DFT results

We ran r²SCAN ΔSCF on a S dopant on a C site next to a Be dopant on a Si site in 4H-SiC (4H polytype, charge 0, on the C site with 4 Si at 1.89 Å and the Si site with 4 C at 1.89 to 1.90 Å, atom: Be with 3 C at 1.83 to 1.84 Å and 1 S at 2.12 Å, part of the defect) (remark: such values missed their lab check, which had only other elements; functionals differ on Be's initial-state shifts) and found that its initial-state part of the Be 1s shift (relative to Be on Si's site at charge -2) is 1.04 eV and its final-state (screening) part of the Be 1s shift (relative to Be on Si's site at charge -2) is 0.13 eV.